Simulation summary

Q: What does r2SCAN+rVV10 give for RuO4 adsorbed on a full inhibitor layer of butanoic acid (bound by nPrCOOH + OH* → C4H7O2* + H2O; 0.7 per nm²) on methylated amorphous SiO₂ with 2.8 Si-CH₃/nm² and 1.4 OH/nm² (model of SiOCH) (surface cell area 1.45 nm²) (remark: not checked against measurements; one patch of a glass that a learned potential made; the slab may have a lower form)?
A: The molecular adsorption energy (negative if bound) is -0.46 eV.